According to rev-vdW-DF2, Ir(CH2CCH2) adsorbed on the Ir (111) facet has a net Bader charge of the adsorbate of -0.12 e, a ΔΦ_ads at an area of 1.03 nm² per adsorbate of -0.80 eV and a highest-frequency harmonic mode of the adsorbate of 3044 cm⁻¹. According to rev-vdW-DF2, NH adsorbed on the Rh (111) facet has a shortest N–Rh bond length between adsorbate and surface of 1.97 Å and a N-H bond length of the adsorbed species of 1.03 Å. At the LAK on r²SCAN geometries level, a Ga atom (bonded to 5 O; to 4 O without the defect; 2.67 Å from the defect) at interstitial H (charge -1; as a hydroxyl; nearest metals Zn at 2.4 Å, Zn at 2.4 Å, Zn at 2.6 Å, Ga at 2.7 Å and Ga at 2.8 Å) in amorphous 1:3:6 indium-gallium-zinc oxide (remark: such values missed their lab check; a learned potential made the glass; metals trap two of the electrons, and in HSE06 such forms are almost never as stable as charge +1; includes a lasting rearrangement of the glass) shows a ⁷¹Ga C_Q of -15.9 MHz. At the binary-encounter-Bethe (BEB) theory on Hartree-Fock orbitals with an ωB97M-V threshold level, gaseous SnCp(OH) (name: (cyclopentadienyl)(hydroxo)tin) (remark: not checked against measurements) shows a peak value of the total electron ionisation cross-section Q_ion of 16.8 Å² and an energy of the electron-impact ionisation cross-section maximum of 70 eV. At the r²SCAN level, the aluminum adatom on the aluminum-terminated (101) face of Al4Ca (I4/mmm) (bulk-truncated surface, most stable termination) (remark: not checked against measurements; this ideal face wouldn't be stable in equilibrium) shows a hop-rate prefactor along [010] (Vineyard, harmonic approximation) of 41 THz and a magnitude of the imaginary frequency at the saddle point, along [010] of 0.0 THz. According to rev-vdW-DF2, Mo(CH3NCH2)(N(CH3)2)3 adsorbed on Si-terminated hexagonal MoSi2(10-11) (remark: some starts fell apart, so it may be short-lived) has a net Bader charge of the adsorbate of -1.36 e, a ΔΦ_ads at an area of 1.78 nm² per adsorbate of -1.43 eV and a highest-frequency harmonic mode of the adsorbate of 3057 cm⁻¹. According to harmonic transition-state theory on optB88-vdW//rev-vdW-DF2, CH3CH* → CH3C* + H* on Al/Sc-terminated Al3Sc(111) (remark: the same calculation in rev-vdW-DF2 missed its lab check on barriers) has a decadic logarithm of the forward rate coefficient in s⁻¹ at 200 °C of 1.5, a decadic logarithm of the forward rate coefficient in s⁻¹ at 300 °C of 3.7, a decadic logarithm of the forward rate coefficient in s⁻¹ at 400 °C of 5.2 and a log10 of the reverse rate constant in s⁻¹ at 300 °C, per site at unit coverages of 6.7. At the optB86b-vdW level, a bilayer of GaSe-type In2SSe (Se-In-In-S from the bottom) on InSe sliding from AbbA BccB to AbbA CaaC stacking (stacking sequence read from the bottom up, capital letters denote anions, lattice-matched by strain) (remark: not checked against measurements) shows an a-axis lattice constant of 3.982 Å, a change in the electrostatic potential step (top vacuum minus bottom vacuum) of 27.5 mV and a 2D ferroelectric polarization (half the magnitude of the out-of-plane dipole change per area on switching) of 0.122 pC/m. According to HSE06 on r²SCAN+rVV10 geometries, polar Pca2₁ HfO2 with cation-site Sc and anion-site F fractions of 3.12% and 1.56% respectively (stress-free, one Hf31ScO63F SQS, most favourable unconstrained ferroelectric reversal path identified in a cell of 32 f.u.) has a calculated Eg (at the transition state) of 6.13 eV. At the r²SCAN+rVV10 level, N adsorbed on clean Ge(100)-p(2×2) with tilted dimers, 3.1 atoms/nm² (1.28 nm² supercell) (remark: a rebuilt layer, which a real surface needn't reach) shows a Bader charge averaged over added nitrogen atoms that each bind 3 Ge and sit over 0.6 Å below one or more of those of -1.55 e and a d_avg(N–Ge) for introduced N bound to 3 Ge (the highest of them more than 0.6 Å above that N) of 1.885 Å. According to harmonic transition-state theory on RPBE//rev-vdW-DF2, the formation of Al(CH3CH(CH2)CH3)3* and I* from Al(CH3CH(CH2)CH3)3I* on the Al-terminated (001) facet of θ-phase CuAl2 has a decadic logarithm of the forward rate coefficient in s⁻¹ at 200 °C of 7.6, a decadic logarithm of the forward rate coefficient in s⁻¹ at 300 °C of 8.5, a decadic logarithm of the forward rate coefficient in s⁻¹ at 400 °C of 9.1 and a log10 of the reverse rate constant in s⁻¹ at 300 °C, per site at unit coverages of 8.4. At the harmonic transition-state theory on r²SCAN+rVV10//rev-vdW-DF2 level, the step Ni(CH3N(CH2)CH2CH2N(CH3)CH3)* → Ni* + CH3N(CH2)CH2CH2N(CH3)CH3* on the Al/Ni-terminated NiAl(110) surface (remark: the same calculation in rev-vdW-DF2 missed its lab check on barriers; the saddle has no imaginary mode on a rigid slab; DFT didn't follow the whole path) shows a decadic logarithm of the forward rate coefficient in s⁻¹ at 200 °C of 2.9, a decadic logarithm of the forward rate coefficient in s⁻¹ at 300 °C of 4.6, a decadic logarithm of the forward rate coefficient in s⁻¹ at 400 °C of 5.8 and a log10 of the reverse rate constant in s⁻¹ at 300 °C, per site at unit coverages of 10.3.